Computed values

Formula	Symmetry	Case	experiment	Method	Remark	Result
lithium niobite (LiNbO₂)	-	(0001) slab	-	DFT (r2SCAN)	-	surface energy 1.14 J/m²
SrBi₂Se₄	R-3m	-	-	strained cells' levels (r2SCAN, without spin-orbit coupling)	-	electrons' deformation potential 3.4 eV
LiCo₃Ga₄	Pmmm	(012) slab	-	DFT (r2SCAN)	-	surface energy 1.25 J/m²
Rb2S3	Cmc21	-	-	r2SCAN+rVV10	-	lowest optical vibration at Γ 45 cm⁻¹; highest vibration at Γ, with the longitudinal shift 466 cm⁻¹; mean frequency of the polar vibrations 101 cm⁻¹
Fe5Co	P4/mmm	(201) surface	-	DFT (r2SCAN)	-	surface energy 2.68 J/m²
YBi₂O₄Br	P4/mmm	(001) slab	-	r2SCAN+rVV10	may be polar	surface energy 1.14 J/m²
α-ThSi2-type LaGe2	I41/amd	-	-	DFT (r2SCAN)	-	magnetic moment 0.00 μB per atom
LuGaO₃	P6₃cm	-	-	G0W0@r2SCAN (with r2SCAN's spin-orbit coupling added)	-	calculated least direct gap by G0W0 with spin-orbit coupling 5.02 eV; calculated excess of the least direct gap over the band gap by G0W0 with spin-orbit coupling 0.00 eV
Sc4Sb3Te	Cmmm	(010) surface	-	DFT (r2SCAN)	-	surface energy 0.54 J/m²
BaSF	C2/m	gap: HSE06	-	the Bethe-Salpeter equation (on r2SCAN's bands, from HSE06's gap)	-	photon energy of the first bright exciton (counted from HSE06's gap) 3.30 eV
CoSbS	P213	-	-	HSE06 with spin-orbit coupling where it matters, at 300 K	-	density-of-states mass of the holes in HSE06 1.38 mₑ
ordered Sr₀.₅Ca₀.₅O	P4/mmm	-	-	r2SCAN0	-	electronic permittivity 3.23; lowest optical vibration at Γ 163 cm⁻¹; highest vibration at Γ, with the longitudinal shift 547 cm⁻¹
CaLu₂O₄	Pnma	-	density = 8.09 g/cm³ (CaFe2O4 type, single crystal, X-ray diffraction)	DFT (r2SCAN)	-	density 8.15 g/cm³; energy above competing phases 35 meV/atom; cohesive energy 6.76 eV/atom
CsErSe₂	R-3m	-	-	HSEsol	4f levels left out	calculated least direct gap 3.33 eV; calculated band gap with spin-orbit coupling 2.30 eV
SrCaPb	Pnma	(101) surface	-	DFT (r2SCAN)	-	surface energy 0.66 J/m²
KNa₂AgO₂	Pnnm	-	-	DFT (r2SCAN)	-	formation energy -1.12 eV per atom